Simulation summary

With LAK on r2SCAN geometries, we obtain for an In atom (with a share of the trapped electrons; neighbours O at 2.02, 2.03 and 2.12 Å; nearest metal Ga at 2.80 Å; 1.83 Å from the defect) at an O vacancy (charge 0; the missing O was bonded to 2 In and 1 Ga; nearest metals In at 1.7 Å, Ga at 1.7 Å, In at 1.8 Å, Zn at 3.4 Å and In at 3.8 Å) in low-density amorphous InGaZnO4 (4.75 g/cm³) (remark: such values missed their lab check, which had only other elements; a learned potential made the glass) a ¹¹⁵In quadrupolar coupling constant C_Q of -236 MHz and a quadrupole asymmetry parameter η of 0.76.
Calculations on the gas-phase dissociation Ru(CO)4(CNMe)⁺ → Ru(CO)3(CNMe)⁺ + CO (CNMe: methyl isocyanide) with ωB97M-V//ωB97X-D3(BJ) (remark: not checked against measurements; far from the other functionals) yield a dissociation energy D_0 of 1.00 eV.
With r2SCAN meta-GGA, we obtain for interstitial F at the 30° Shockley partial in Si (Fd-3m) (Burgers vector 1/6⟨112⟩, line along ⟨110⟩, glide plane (111), core structure: glide set, with its core atoms paired along the line, one defect per 15.4 Å of line) a nearest-neighbour distance of F in the bulk, charge state +1 of 1.75 angstrom and a Löwdin partial charge of F in the bulk for the +1 charge state of -0.41 e.
Calculations on the Mn_{i} defect in zinc-blende Si0.5Ge0.5 (ordered-alloy cell, N↑ − N↓ equivalent to 5 μB with defect charge +2 and 4 μB with defect charge +1) with DD-r2SCAN + one-dimensional multiphonon theory with HSE06 coupling (remark: other routes probably dominate; such values missed their lab check badly, and real capture can be far faster) yield a direct nonradiative multiphonon hole capture cross section at T = 300 K, initial charge state +1 of 4.7e-17 cm².
Calculations on the gas-phase dissociation IrCp(cod)⁺ → Ir(cod) + Cp⁺ (cod: 1,5-cyclooctadiene) with ωB97M-V//ωB97X-D3(BJ) (remark: not checked against measurements) yield a dissociation energy D_0 of 6.69 eV.
Calculations on the isolated neutral B–Ta diatomic system (lowest potential curve found, separated-atom asymptote set to zero) with scalar-relativistic Hartree-Fock (remark: not checked against measurements; lacks spin-orbit coupling, which matters here) yield a V(r = 1.3 Å) of 9.818 eV, a V(r = 1.4 Å) of 5.802 eV, a V(r = 1.5 Å) of 3.181 eV, a V(r = 1.6 Å) of 1.548 eV and a V(r = 1.8 Å) of -0.768 eV.
With ωB97X-D3(BJ), we obtain for gaseous GeCl(NH2)3⁻ (doublet, anion of: triaminochlorogermane) a largest nitrogen–germanium–nitrogen bond angle of 115 degrees.
Calculations on the initial uptake of methylsilane with no inhibitor on Si0.5Ge0.5(100)-(2×1), with one Cl on each dimer atom versus amorphous SiO2 with 4.1 OH per nm² (at 10 Pa precursor) with transition-state theory on HSE06-D3(BJ)//r2SCAN+rVV10 (no better than guessing on published processes) (remark: r2SCAN+rVV10 missed its lab check on sticking probabilities; first steps on ideal surfaces, not a film's selectivity; one patch of a glass that a learned potential made; the limits are for a further step that takes 1 s or no time; the slab has a lower form; this approach missed its lab check on selectivity) yield a log10[r_uptake(Cl-terminated SiGe)/r_uptake(SiO2)] at 400 °C (lower bound) of -7.6, a log10[r_uptake(Cl-terminated SiGe)/r_uptake(SiO2)] at 500 °C (lower bound) of -8.3, a log10[r_uptake(Cl-terminated SiGe)/r_uptake(SiO2)] at 600 °C (lower bound) of -8.8, an upper limit of log10(uptake rate on Cl-terminated SiGe / uptake rate on SiO2) at 400 °C of 0.5, an upper limit of log10(uptake rate on Cl-terminated SiGe / uptake rate on SiO2) at 500 °C of 0.5 and an upper limit of log10(uptake rate on Cl-terminated SiGe / uptake rate on SiO2) at 600 °C of 0.5.
Calculations on an N atom (bonded to H, C and N) of intact adsorbed 1,2,4-triazole on SiO2 (amorphous, dried, strained and exposed Si, free OH: 1.4/nm²) (surface coverage 0.69 nm⁻²) with PBEsol ΔSCF on r2SCAN+rVV10 geometries (remark: its lab check passed, but had no case like this; one small patch, and a learned potential made the glass; the surface is metastable, as it has a lower form; less sure, as electrons probably drifted into a level that the hole pulls down) yield a N 1s binding energy (referenced to the vacuum level of the adsorbate-free surface, calibrated to one measured line) of 409.10 eV.
With rev-vdW-DF2, we obtain for SiHF* dissociation to SiH* + F* on Si-terminated PtSi(011) (cell axes ordered b < a < c) (remark: this method missed its lab check) a barrier height from the adsorbed reactant to the transition state of 0.60 eV.
Calculations on gaseous In(OiPr)3⁻ (doublet, anion of: triisopropoxoindium) with ωB97X-D3(BJ) yield a Hirshfeld charge on In of 0.40 e, a Hirshfeld charge on each isopropoxo ligand of -0.47 e, an In Hirshfeld spin population of 0.69 and a Hirshfeld spin population on each isopropoxo ligand of 0.10.
Calculations on gaseous PH2(NCO) (name: (isocyanato)phosphine) with ωB97X-D3(BJ) yield a zero-point vibrational energy of 0.861 eV, a lowest harmonic vibrational wavenumber of 60 cm⁻¹ and a highest normal-mode frequency (harmonic) of 2440 cm⁻¹.
With scalar-relativistic LDA, we obtain for the isolated neutral C–Ga diatomic system (lowest-energy state found, separate α and β spatial orbitals) (remark: unlike r2SCAN's) a difference between the numbers of majority- and minority-spin electrons at 1.5 Å of 1.
With scalar-relativistic r2SCAN, we obtain for the isolated neutral Ar–Cd diatomic system (lowest-energy state found, separate α and β spatial orbitals) a ⟨S²⟩ at 0.25 Å of 0.00, a ⟨S²⟩ at 0.3 Å of 0.00, a ⟨S²⟩ at 0.35 Å of 2.01, a ⟨S²⟩ at 0.4 Å of 1.00, a ⟨S²⟩ at 0.5 Å of 2.01 and a ⟨S²⟩ at 0.6 Å of 2.00.
Calculations on a threefold-coordinated Ga atom with one dangling bond and three N neighbours, near the interface between SiO2 and the polar faces of Al0.25Ga0.75N (0.5 Å into Al0.25Ga0.75N from its metal-face (0001) plane, which forms interface 1 with SiO2) with HSE06 hybrid DFT (remark: one site in one model; this method missed its lab check) yield a 69Ga isotropic hyperfine interaction at the main spin-bearing atom, charge state 0 of 3709.7 MHz.
With PBEsol on r2SCAN+rVV10 geometries, we obtain for anatase TiO2 with 1 La for Ti and 1 interstitial Li in 8 formula units (lowest arrangement found, stress-free, space group P1, the ideal anatase cell's axes a ≤ b) (remark: not checked against measurements) an average Born effective charge of La along the a axis of 3.92 e, a mean Born charge of lanthanum in the b direction of 4.40 e, a mean La Born charge Z* parallel to the c axis of 4.94 e, an average Born effective charge of Ti along the a axis of 6.03 e, a mean Born charge of titanium in the b direction of 5.95 e and a mean Ti Born charge Z* parallel to the c axis of 5.30 e.